First-principles data

Ni₂SnTi in Fm3̄m; HSE06+D3; cell parameter a: 5.959 Å [expt.: a = 6.09 Å (L2_1)]
NaI in Fm-3m; revPBE+D3; cell parameter a: 6.339 Å [expt.: a = 6.473 Å]